Calculated properties

Q: What does LAK on r2SCAN geometries give for a Ga atom (bonded to 6 O at 1.89 to 2.19 Å) (the lower in coupling of 2 such) in amorphous Ga-Zn mixed oxide with a molar Ga-to-Zn ratio of 5:1 (quenched structure 6, no defects) (remark: such values missed their lab check; a learned potential made the glass)?
A: The quadrupole coupling C_Q of ⁷¹Ga is -19.6 MHz.

Task: estimate the LAK on r2SCAN geometries result for a Ga atom (bonded to 5 O at 1.81 to 2.17 Å) in amorphous oxide with a metal composition of In:Ga:Zn = 1:4:1 (quenched structure 4, no defects) (remark: such values missed their lab check; a learned potential made the glass).
Answer: quadrupole coupling C_Q of ⁷¹Ga 12.3 MHz

Q: What does DFT (r2SCAN) give for a Ga atom (bonded to 4 O; 2.98 Å from the defect) at interstitial H (charge -1; as a hydroxyl; nearest metals Ga at 2.4 Å, Ga at 2.5 Å, In at 2.6 Å, Ga at 3.0 Å and Ga at 3.1 Å) in amorphous In-Ga mixed oxide with a molar In-to-Ga ratio of 1:5 (remark: such values missed their lab check; a learned potential made the glass; metals trap two of the electrons, and in HSE06 such forms are almost never as stable as charge +1)?
A: The quadrupole coupling C_Q of ⁷¹Ga is -12.5 MHz and the field-gradient asymmetry η is 0.76.

Q: What does HSE06 on r2SCAN geometries give for a Ga atom (bonded to 4 O; 3.62 Å from the defect) at an O vacancy (charge 0; the missing O was bonded to 3 Ga; nearest metals Ga at 1.4 Å, Ga at 1.7 Å, Ga at 2.3 Å, Ga at 3.0 Å and Ga at 3.6 Å) in amorphous Ga2O3 (a-Ga2O3) (remark: such values missed their lab check; a learned potential made the glass)?
A: The quadrupole coupling C_Q of ⁷¹Ga is -21.7 MHz.